First-principles data

SiSn in C2 by SevenNet-0 (machine-learned potential) => atomic volume 27 Å^3/atom
Ti4C2AsP in P-6m2, neutral Ti interstitial, 32-atom cell, from the pure elements by AM05 (remark: doubtful: it includes the strain energy of another functional's geometry) => E_f 2.8 eV
Cd2SnSiAs4 in I-4, (100) surface, 6.0 Å film by PET-OMat-S (machine-learned potential) => γ_surf 0.5 J m⁻²
CrRh₂Te₄ in C2/m, (110) surface plane, 11.3 Å thick by HSE06 => near-Fermi-level density of states (DOS, window half-width ≈ 0.2 eV) 0.215 states/eV per atom, electron spin polarization in an energy window around EF 75.60 %, largest local spin magnetic moment μ_spin 3.649 μB
Rh4Pt5, (110) film, about 12 Å thick ({100} on the underlying cubic axes), with Pd for the outermost Pt by LDA => vacuum work function 5.3 eV
HfZr₃VN₅ in I4mm by HSE06 (remark: not the ground state) => near-Fermi-level density of states (DOS, window half-width ≈ 0.2 eV) 0.190 states/eV per atom, electron spin polarization in an energy window around EF -14.51 %, largest local spin magnetic moment μ_spin 2.116 μB
TaMo₄S₁₀ in Cm, neutral V(S) (site 7 of 10), 30 atoms per supercell, pure elements as reference by HSE06+D3(BJ) (remark: doubtful: it includes the strain energy of another functional's geometry) => E_f 3.7 eV
InAg₆Al in P4/mmm by PBEsol => near-Fermi-level density of states (DOS, window half-width ≈ 0.4 eV) 0.282 states/eV per atom